Simulation summary

Formula & Symmetry & Case & Theory & Result & experimental value \\
\hline
ScAsO3 & P21/m & - & G0W0 with the Bethe-Salpeter equation (from r2SCAN) & energy of the lowest direct exciton by G0W0 and the Bethe-Salpeter equation 5.63 eV; calculated binding energy of the exciton that the optical gap counts 1.27 eV & - \\
Tl2Ba3O6 & I4/mmm & - & r2SCAN+rVV10 & bulk modulus 91 GPa & - \\
ZnAu2F8 & P21/c & (11-1) surface & r2SCAN+rVV10 & surface energy 0.46 J/m2 & - \\
VPt8 & I4/mmm & - & r2SCAN+rVV10 & elongation of the equilibrium shape 1.1; flatness of the equilibrium shape 1; share of the equilibrium shape on its main form of face 50 %; mean surface energy of the equilibrium shape 2.31 J/m²; formation energy of a 5 nm particle -0.022 eV per atom; sphericity of the equilibrium shape 0.94 & - \\
(0001) hcp yttrium surface & P6$_3$/mmc, hexagonal & - & DFT-r2SCAN & work function 3.30 eV & Y (hcp, P63/mmc): work function 3.1 eV (polycrystal) \\
N$_4$S$_4$O$_2$ & P2$_1$/c, monoclinic & - & DFT-HSE06 & calculated band gap 2.41 eV & - \\
GaZr$_2$C MAX phase & - & dilute As solute & DFT-r2SCAN & heat of solution of As on C's site -0.22 eV; heat of solution of As on C's site at saturation 1.85 eV; change of volume by one atom of As on C's site 14.2 Å³ & - \\
SrSi2-type barium disilicide & - & - & DFT-r2SCAN & net magnetic moment 0.00 μB/atom & - \\
Ti3Ta2B6 & Cmmm & (111) surface & DFT-r2SCAN & surface energy 3.31 J/m2 & - \\
Cd$_2$GeSiAs$_4$ & I-4, tetragonal & - & DFT-HSE06 & calculated least direct gap 0.93 eV; calculated band gap with spin-orbit coupling 0.87 eV & - \\
EuMn2O5 & Pbam & interstitial O & DFT-r2SCAN & binding energy of one added O atom -0.67 eV; volume that one added O atom takes up 7.6 Å³; change of the cell's net moment with one O atom added 0.00 μB; size of the change of volume on adding one O atom 7.57 Å³ & - \\
RbAsH2 & Pmmn & - & r2SCAN+rVV10 & calculated band gap 2.02 eV & - \\
Fe$_8$Mn$_7$La$_8$Ca$_8$GeO$_{48}$ & P1, triclinic & - & r2SCAN+U & bulk modulus 186 GPa & - \\
Zr$_2$UN$_3$ & Pnma, orthorhombic & - & DFT-r2SCAN & density 9.94 g/cm³; energy above competing phases 43 meV/atom; cohesive energy 7.00 eV/atom; states at Fermi level 0.42 per eV per atom & - \\
NiZn$_7$Cd$_{24}$O$_{32}$ & Cm, monoclinic & - & DFT-HSE06 & calculated band gap 0.52 eV & - \\
CrTa2S6 & P-31m & - & r2SCAN+rVV10 & volume 19.4 Å³/atom & - \\